DFT results

Task: estimate the vdW-DF2 result for tetragonal SrRuRhAs₂ (No. 119).
Answer: cell volume per atom 22.1 Å³ per atom

Task: estimate the r2SCAN result for monoclinic TaNbSi₃As (No. 8).
Answer: cell volume per atom 16.8 Å³ per atom